## (001) Co1 Hf1 Si2 surface (Cmcm), 7.8-Å-thick slab
DFT (PBEsol) results
surface formation energy: 1.8 J/m²

## Y7TaIr6Au2 (I4/mmm), middle pair
DFT (r2SCAN) results
remark: doubtful
pair interaction energy (negative = attractive): -0.011 eV

## 1T-NbS2 (P-3m1), As substituting for S, 1 in 18
HSE06+D3(BJ) results
remark: doubtful: the cells may differ in a second way, such as a distortion that only some of them made, so their differences needn't come from the stated change
substitutional energy: 1.5 eV

## WSTe (Imm2)
HISS results
calculated direct band gap: 1.639 eV
direction-averaged hole mass m$_{h}$ (harmonic mean): 0.926 m_0

## Cd1 Hg3 Te4 (P$\bar{4}$m2), substitutional In impurity at the Hg site (site 2 of 2), 1/12 substitution
hybrid DFT (HSE06) results
calculated largest spacing between adjacent energy levels near the Fermi level: 0.208 eV
calculated E$_{gap}$ (HOMO-LUMO): 0.000 eV

## Al1 In2 P1 Sb2 (P3m1), substitutional Ga impurity at the In site (site 3 of 4), 1/16 substitution
DFT (LDA) results
calculated E$_{gap}$ (HOMO-LUMO): 0.000 eV

## Mo1 Pd1 Se6 Zr1 (Cm), neutral B at an interstitial site, 27-atom supercell
hybrid DFT (HSE06) results
near-Fermi-level density of states (DOS, window half-width ≈ 0.4 eV): 0.211 states/eV per atom

## Mg1 S2 Se2 Zn3 (P3m1), substitutional Al impurity at the Zn site (site 4 of 6), 1/18 substitution
hybrid DFT (HSE06) results
calculated largest spacing between adjacent energy levels near the Fermi level: 2.265 eV
calculated E$_{gap}$ (HOMO-LUMO): 0.000 eV

## (001) Ba1 O3 Ti1 surface (P2$_{1}$/m), 18.9-Å-thick slab
HISS results
ionization potential (IP): 6.8 eV

## Ba1 Ca3 Pd1 (I4mm), neutral Pd vacancy, 25-atom supercell
hybrid DFT (HSE06) results
calculated E$_{gap}$ (HOMO-LUMO): 0.000 eV

## S2 Si1 Sn1 Te2 (P2$_{1}$)
r2SCAN+D3(BJ) results
energy at which optical absorption first reaches 10 per micrometre: 1.992 eV
589 nm reflectivity: 28.20 %
n at 589 nm: 3.140
optical extinction coefficient at a wavelength of 589 nm: 0.594
n at 193 nm: 2.004
optical extinction coefficient at a wavelength of 193 nm: 1.929

## SrLa2 (P-3m1)
DFT (r2SCAN) results
unit-cell parameter a: 3.903 angstrom
c-axis length: 9.796 angstrom
density: 4.696 g/cm3
mean distance to the closest neighbouring atom: 3.733 angstrom
shortest interatomic distance: 3.649 angstrom

## Al3 As5 In3 P1 (Pm), substitutional Te impurity at the As site (site 3 of 5), 1/10 substitution
r2SCAN+rVV10 results
remark: doubtful
substitutional energy: 1.1 eV

## Pb2Sn2SeTe3 (R-3m)
HSE12 results
calculated bandgap energy: 0.5 eV

## Rh1 Ru1 Si2 Sr2 (P$\bar{4}$m2)
hybrid DFT (HSE06) results
remark: doubtful: it relaxed to a cell whose proportions differ from the given one's by over 8%
near-Fermi-level density of states (DOS, window half-width ≈ 0.4 eV): 0.446 states/eV per atom
polycrystalline shear modulus in the Voigt-Reuss-Hill approximation: 32.75 GPa
Young's modulus E in the Hill approximation: 76.00 GPa
single-crystal elastic constant C11: 163.0 GPa
single-crystal elastic constant C12: 40.33 GPa
single-crystal elastic constant C13: 13.01 GPa

## Al4TiGeO10 (Amm2), neutral O vacancy (next to 3 Al and 1 Ti), 48-atom cell, from the pure elements
r2SCAN+D3(BJ) results
energy of formation: 6.9 eV